Calculated properties

* SiC [F-43m], N on C's site at the Si core of the Lomer edge dislocation, Burgers vector 1/2⟨110⟩, line along ⟨110⟩, glide plane (001), core structure: 5/7 ring, one defect per 12.3 Å of line: r2SCAN (remark: the crystal between the cell's cores is strongly sheared) nearest-neighbour distance of N in the bulk, charge state +1 1.91 Å, Löwdin charge of N in the bulk, charge state +1 -0.86 e
* W [Im-3m], interstitial N at the 1/2⟨111⟩ screw dislocation, Burgers vector 1/2⟨111⟩, line along ⟨111⟩, one defect per 8.2 Å of line: PBEsol nearest-neighbor distance of N at the dislocation core 2.1 Å, Löwdin atomic charge of N at the dislocation core -0.65 e, distance r from the core center, most stable site 1.5 Å, excess Voronoi volume of its most stable site in the clean dislocation core 2.8 %